formula	system	functional	remark	transition level above valence band (+1/-1) [eV]	transition level below conduction band (+1/-1) [eV]	transition level above valence band (-1/-2) [eV]	transition level below conduction band (-1/-2) [eV]	transition level above valence band (-2/-3) [eV]	transition level below conduction band (-2/-3) [eV]
CdSb-type ZnAs	arsenic vacancy	DD-RSH-CAM	further charges may be stable	0.49	0.37	0.55	0.31	0.58	0.28